First-principles data

Rb4HI3 (space group Cmmm) by RS-DDH → calculated bandgap energy 5.7 eV
SnZrICl5 (space group P1) by rMGGAC → calculated bandgap energy 2.4 eV
AlGe2Sb (space group I-42d), -0.8% biaxial strain in the (001) plane by HSE06 → calculated bandgap energy 0.8 eV
Na2Li2CaP2 (space group R-3m) by r2SCAN → calculated bandgap energy 1.6 eV
GeSi2C3 (space group P3m1), on the lattice of TiSi2C3 by HSE06 → calculated bandgap energy 2.4 eV
SrO2 (space group Pna21) by CAM-B3LYP → calculated bandgap energy 9.0 eV
GaIn4P2As3 (space group Imm2), +3% biaxial strain in the (001) plane by SOGGA11 (remark: doubtful: the gap is so narrow that the bands may be crossed or inverted) → calculated bandgap energy 0.1 eV
HfZrTiSe6 (space group P312) by HISS → calculated bandgap energy 1.0 eV
ZrTiS6 (space group Pm), +3.6% shear strain between [010] and [001] by HSE06+D3(BJ) → calculated bandgap energy 1.4 eV
Ti2Ge5C7 (space group R3m), -2.4% biaxial strain in the (0001) plane by HSE06 → calculated bandgap energy 1.2 eV
Li2CaMgBr5Cl (space group P1) by HSE06 → calculated bandgap energy 5.7 eV
Sc2Pt2Zn (space group C2/m) by HISS → calculated bandgap energy 0.0 eV
Ba3O2Te (space group P-3m1) by B1WC → calculated bandgap energy 1.4 eV
CdCN2 (space group R-3m), +1.5% biaxial strain in the (11-20) plane by mBJ → calculated bandgap energy 3.8 eV
In4Al2As3Sb3 (space group P3m1) by HISS+SOC → calculated bandgap energy 0.0 eV
Sn2TiS3Se3 (space group P3m1), at 0.5 GPa by N12-SX → calculated bandgap energy 1.0 eV
Cr2S3Se (space group P3m1), at 8 GPa by LDA → calculated bandgap energy 0.0 eV
HgGa2SeTe3 (space group P1) by HSE06 → calculated bandgap energy 1.5 eV
Zr3Co (space group Cmcm) by r2SCAN → calculated bandgap energy 0.0 eV
YFe2Ga2C (space group P4/mmm), +1.5% biaxial strain in the (001) plane by optB88-vdW → calculated bandgap energy 0.0 eV
V4ZnC2S (space group P-6m2) by HSE06 → calculated bandgap energy 0.0 eV
CaSnO3 (space group R3c) by LDA → calculated bandgap energy 2.3 eV [measured: CaSnO3 (orthorhombic perovskite): band gap 4.4 eV]
YPt3P (space group P4mm), -3% biaxial strain in the (001) plane, other dimensions held by r2SCAN → calculated bandgap energy 0.0 eV
Sc3InAlN5 (space group R3m) by B1WC → calculated bandgap energy 2.0 eV